Simulation summary

compound, space group, case, method, result
tetragonal CaIn₆Rh₄, I4̄2m, -, r²SCAN, Rh 4d orbital occupancy per atom 8.5; occupied Rh 4d band center relative to the Fermi level -2.04 eV; In 5s orbital occupancy per atom 1.2; occupied In 5s band center relative to the Fermi level -5.32 eV; In 5p orbital occupancy per atom 1.9; occupied In 5p band center relative to the Fermi level -2.83 eV
tetragonal CCo₄Fe₂Zn₂, I4/mmm, -, r²SCAN, average Bader charge of Fe 0.37 e; average Bader charge of Co 0.03 e; average Bader charge of Zn 0.20 e; average Bader charge of C -1.25 e
MnPd6As, P4/mmm, -, r²SCAN, bulk modulus K 167 GPa
BaAu2In, P63/mmc, -, r²SCAN, Ba-site Vzz -9.15 ×10²¹ V/m²; ηQ(Ba) 0.00; magnitude of e²qQ/h at the Ba site 52.2 MHz; highest nuclear quadrupole resonance frequency of barium 26.1 MHz; In-site Vzz 12.6 ×10²¹ V/m²; ηQ(In) 0.00
tetragonal Ba₅In₂Sb, I4/mcm, -, r²SCAN, total spin magnetic moment with spin-orbit coupling 2.32 μB per formula unit
K3AgMnCl6, R-3c, -, r2SCAN+U+rVV10 shifted to the HSE06 gap, direct optical absorption onset E_onset at 1 μm⁻¹ 5.60 eV; calculated absorption onset relative to the band gap 0.74 eV; direct optical absorption onset E_onset at 10 μm⁻¹ 6.46 eV; coefficient of direct absorption for 589 nm light 0.00 per μm; ideal solar cell efficiency for a 0.5 μm thick absorber with direct absorption only 0.0 %
Li3SrP2, C2/m, -, r2SCAN + spin-orbit coupling, energy separation of the spin-split valence bands 0.00 meV; k-linear spin-splitting coefficient of the valence band 0.00 eV Å; conduction-band spin splitting 0.00 meV; conduction-band spin-splitting constant α 0.00 eV Å
tetragonal Ag₃AuLa₂Sn₄, P4̄m2, -, r²SCAN, ΔEf -0.50 eV atom⁻¹
monoclinic BaPt₂Sb₂, C2/m, 121Sb Mössbauer spectroscopy, r²SCAN, mean isomer shift δ with respect to InSb 0.28 mm/s
monoclinic CaSe₆Y₅, C2/m, -, r²SCAN, Y 4d orbital occupancy per atom 2.2; Se 4p orbital occupancy per atom 4.7; occupied Se 4p band center relative to the Fermi level -5.18 eV
cubic IrNb₆Pt, Pm3̄, -, r²SCAN, density of states at the Fermi level 0.88 per eV per atom
Hf2CuGe4, Cmcm, -, r²SCAN, average Bader charge of Hf 1.54 e; average Bader charge of Cu -0.16 e; average Bader charge of Ge -0.73 e